single O atom inserted into amorphous Cu50Zr50, arithmetic mean over the sampled cells, lowest-energy position; r2SCAN meta-GGA (remark: a most stable site has a host atom moved to another place, and a lower one may have been missed; a learned potential made the glass); r_min from O to the host: 2.21 angstrom; O coordination number: 6